Calculated properties

alpha-quartz SiO2 (#154), S–F complex (S_O–F_i), charge 0, spin 1/2, about C1 symmetry, nucleus: S with 1 Si at 2.09 Å, part of the defect and with the most spin / DD-PBE0 on HSE06 geometries / ³³S nuclear quadrupole coupling constant -40.4 MHz / spin density integrated over the atom's Voronoi cell 0.849 electrons
Ge, S-vacancy complex (S_Ge–V_Ge), at the measured lattice, charge -1, spin 1/2, about Cs symmetry, nucleus: S with 3 Ge at 2.41 Å, part of the defect, 3.84 Å from the atom with the most spin / PBEsol on HSE06 geometries (remark: probably depends on the cell's size; sensitive to the k-mesh) / ³³S nuclear quadrupole coupling constant 23.2 MHz / spin density integrated over the atom's Voronoi cell 0.006 electrons
diamond cubic Si (Fd-3m), S on Si's site next to interstitial N, charge 0, spin 1/2, about Cs symmetry, nucleus: S with 3 Si at 2.30 to 2.34 Å, part of the defect, 2.34 Å from the atom with the most spin / HSE06 hybrid DFT (remark: the cell is far too small for this state) / ³³S nuclear quadrupole coupling constant 26.2 MHz / η_Q 0.01 / spin density integrated over the atom's Voronoi cell 0.041 electrons / l = 0 projected spin population in the atom's PAW sphere 0.027 electrons / integrated p spin density inside the atomic PAW sphere -0.002 electrons / integrated d spin density inside the atomic PAW sphere 0.003 electrons
monoclinic HfO2 (#14), F–S complex (F_O–S_O), charge 0, spin 1/2, on the O site with 3 Hf at a mean 2.08 Å and the O site with 3 Hf at a mean 2.08 Å, about C1 symmetry, nucleus: S with 4 Hf at 2.40 to 3.03 Å, 1 F at 2.63 Å and 2 O at 2.73 to 2.75 Å, part of the defect, 2.4 Å from the atom with the most spin / HSE06 hybrid DFT (remark: this charge is never the stable one) / ³³S nuclear quadrupole coupling constant -7.04 MHz / η_Q 0.55 / spin density integrated over the atom's Voronoi cell 0.018 electrons / l = 0 projected spin population in the atom's PAW sphere -0.001 electrons / integrated p spin density inside the atomic PAW sphere -0.004 electrons / integrated d spin density inside the atomic PAW sphere 0.005 electrons